the aqueous cleavage of the Si-N bond of Si(NHSiH3)2(NH2)-NHSiH3 (a cluster model of silicon nitride) by water (helped by NH3), 3 further explicit waters, etchant at 1 mol/L, associative path by PBE0-D3(BJ)/SMD//B3LYP-D4 (remark: this method missed its lab check) -> Gibbs energy of the third intermediate relative to the separated reactants (adduct, 25 °C) 54.7 kJ/mol, Gibbs energy of the fourth intermediate relative to the separated reactants (adduct, 25 °C) 41.4 kJ/mol, Gibbs energy of the fifth transition state relative to the separated reactants (Si-N breaks, 25 °C) 46.7 kJ/mol, Gibbs energy of the product complex relative to the separated reactants (25 °C) -14.5 kJ/mol
the aqueous cleavage of the Si-O bond of SiF3-OTi(OH)3 (a cluster model of a silicate of Ti) by F⁻, 3 further explicit waters, etchant at 1 mol/L, associative path by PBE0-D3(BJ)/SMD//B3LYP-D4 (remark: this method missed its lab check; includes the metal's uptake of water; the metal may hold too few waters; forms with a further bridge, which can be much lower, were left out) -> Gibbs energy of the third intermediate relative to the separated reactants (adduct, 25 °C) 2.5 kJ/mol, Gibbs energy of the fourth transition state relative to the separated reactants (Si-O breaks, 25 °C) 43.5 kJ/mol, Gibbs energy of the product complex relative to the separated reactants (25 °C) 3.1 kJ/mol
hydrolysis of the Si–N bond in the silicon nitride cluster model Si(NHSiH3)(NH2)2-NHSiH3 by water in aqueous solution, +3 explicit H2O, pure H2O, associative by r²SCAN-D4/SMD//B3LYP-D4 (remark: this method missed its lab check) -> Gibbs energy of the third intermediate relative to the separated reactants (adduct, 25 °C) 29.9 kJ/mol
aqueous cleavage of the Si-Si bond of SiH(NH2)2-SiH3 (a cluster model of silicon-rich nitride) by water, +3 explicit H2O, pure H2O, associative by ωB97M-V/SMD//B3LYP-D4 (remark: this method missed its lab check) -> Gibbs energy of the third intermediate relative to the separated reactants (adduct, 25 °C) -22.2 kJ/mol, Gibbs energy of the fourth transition state relative to the separated reactants (Si-Si breaks, 25 °C) 4.2 kJ/mol, Gibbs energy of the fourth intermediate relative to the separated reactants (with the bond broken and a new group on the center, 25 °C) -32.2 kJ/mol, Gibbs energy of the fifth transition state relative to the separated reactants (H transfer, 25 °C) -23.2 kJ/mol, Gibbs energy of the product complex relative to the separated reactants (25 °C) -125.6 kJ/mol
aqueous reaction Si(NH2)F2-NHSiH3 + H2PO4⁻ (Si–N scission, SiN_x cluster model), 3 extra explicit H2O, [etchant] = 1 M, associative pathway by r²SCAN-D4/SMD//B3LYP-D4 (remark: this method missed its lab check) -> Gibbs energy of the third intermediate relative to the separated reactants (adduct, 25 °C) -25.2 kJ/mol, Gibbs energy of the fourth transition state relative to the separated reactants (2 H transfers, 25 °C) -29.9 kJ/mol, Gibbs energy of the fourth intermediate relative to the separated reactants (adduct, 25 °C) -61.3 kJ/mol, Gibbs energy of the fifth transition state relative to the separated reactants (Si-N breaks, 25 °C) -33.6 kJ/mol, Gibbs energy of the product complex relative to the separated reactants (25 °C) -63.6 kJ/mol
aqueous-phase reaction of F⁻ with the aluminum silicate model cluster SiF3–OAl(OH)2(H2O) that breaks the Si–O bond, 3 extra explicit H2O, [etchant] = 1 M, associative pathway by LC-ωPBE-D3(BJ)/SMD//B3LYP-D4 (remark: this method missed its lab check; includes the metal's uptake of water; the metal may hold too few waters; forms with a further bridge, which can be much lower, were left out) -> Gibbs energy of the third intermediate relative to the separated reactants (adduct, 25 °C) -25.2 kJ/mol, Gibbs energy of the fourth intermediate relative to the separated reactants (adduct, 25 °C) -17.0 kJ/mol, Gibbs energy of the fifth transition state relative to the separated reactants (Si-O breaks, 25 °C) 9.0 kJ/mol, Gibbs energy of the product complex relative to the separated reactants (25 °C) -10.4 kJ/mol
F⁻-promoted Si–O bond hydrolysis of the SiO2 cluster model Si(OSiH3)2F-OSiH3 in water, 3 extra explicit H2O, [etchant] = 1 M, associative pathway by ωB97M-V/C-PCM//B3LYP-D4 (remark: this method missed its lab check) -> Gibbs energy of the third intermediate relative to the separated reactants (adduct, 25 °C) 51.9 kJ/mol
cleavage of the Si–N bond of the silicon nitride cluster model SiF3-NHSiH3 by HF in aqueous solution, 6 extra explicit H2O, [etchant] = 1 M, associative pathway by ωB97M-V/SMD//B3LYP-D4 (remark: this method missed its lab check) -> Gibbs energy of the third intermediate relative to the separated reactants (adduct, 25 °C) -58.0 kJ/mol, Gibbs energy of the fourth transition state relative to the separated reactants (Si-N breaks and H transfer, 25 °C) -19.6 kJ/mol, Gibbs energy of the product complex relative to the separated reactants (25 °C) -59.8 kJ/mol
aqueous MoO2(OH)-OMoO2OH + HF2⁻ reaction (Mo–O cleavage, MoO3 cluster model), microsolvated by 2 extra waters, 1 mol/L etchant, metal binds the entering ligand first by ωB97M-V/C-PCM//B3LYP-D4 (remark: this method missed its lab check; includes the metal's uptake of water; the metal may hold too few waters; forms with a further bridge, which can be much lower, were left out) -> Gibbs energy of the third intermediate relative to the separated reactants (with the bond whole and a new group other than water on the metal, 25 °C) -63.1 kJ/mol, Gibbs energy of the fourth transition state relative to the separated reactants (Mo-O breaks, 25 °C) -32.6 kJ/mol, Gibbs energy of the product complex relative to the separated reactants (25 °C) -66.9 kJ/mol
aqueous reaction SiF3-NHSi(NH2)3 + HF2⁻ (Si–N scission, SiN_x cluster model), 3 extra explicit H2O, [etchant] = 1 M, associative pathway by r²SCAN-D4/SMD//B3LYP-D4 (remark: this method missed its lab check) -> Gibbs energy of the third intermediate relative to the separated reactants (adduct, 25 °C) -92.5 kJ/mol, Gibbs energy of the fourth transition state relative to the separated reactants (Si-N breaks, 25 °C) -54.3 kJ/mol, Gibbs energy of the product complex relative to the separated reactants (25 °C) -87.6 kJ/mol
H3PO4-mediated Si–O bond hydrolysis in Si(OH)3–OSiH3 (SiO2 cluster model) in water, 3 extra explicit H2O, [etchant] = 1 M, associative pathway by ωB97M-V/SMD//B3LYP-D4 (remark: this method missed its lab check) -> Gibbs energy of the third intermediate relative to the separated reactants (adduct, 25 °C) 69.1 kJ/mol
the aqueous cleavage of the Si-C bond of Si(OH)F2-CH3 (a cluster model of a low-k organosilicate) by F⁻ with NH4⁺, 3 further explicit waters, etchant at 1 mol/L, its parts already together, associative path by r²SCAN-D4/SMD//B3LYP-D4 (remark: this method missed its lab check) -> Gibbs energy of the third intermediate relative to the separated reactants (adduct, 25 °C) 54.2 kJ/mol, Gibbs energy of the fourth transition state relative to the separated reactants (Si-C breaks and H transfer, 25 °C) 134.6 kJ/mol, Gibbs energy of the product complex relative to the separated reactants (25 °C) -97.4 kJ/mol
hydrolysis of the Si–N bond in the silicon nitride cluster model Si(NH2)2(OH)-NHSiH3 by water in aqueous solution, +4 explicit H2O, pure H2O, associative by LC-ωPBE-D3(BJ)/SMD//B3LYP-D4 (remark: this method missed its lab check) -> Gibbs energy of the third intermediate relative to the separated reactants (adduct, 25 °C) 25.1 kJ/mol, Gibbs energy of the fourth intermediate relative to the separated reactants (adduct, 25 °C) 14.2 kJ/mol, Gibbs energy of the fifth transition state relative to the separated reactants (Si-N breaks, 25 °C) 23.5 kJ/mol, Gibbs energy of the product complex relative to the separated reactants (25 °C) -45.2 kJ/mol
the aqueous cleavage of the Ti-O bond of Ti(OH)3-OTi(OH)3 (a cluster model of TiO2) by H2O2 (keeping its O-O bond), 3 further explicit waters, etchant at 1 mol/L, a path on which the metal first binds the new group by r²SCAN-D4/SMD//B3LYP-D4 (remark: this method missed its lab check; includes the metal's uptake of water; the metal may hold too few waters; forms with a further bridge, which can be much lower, were left out) -> Gibbs energy of the third intermediate relative to the separated reactants (with the bond whole and a new group other than water on the metal, 25 °C) -51.0 kJ/mol, Gibbs energy of the fourth transition state relative to the separated reactants (Ti-O breaks, 25 °C) -1.9 kJ/mol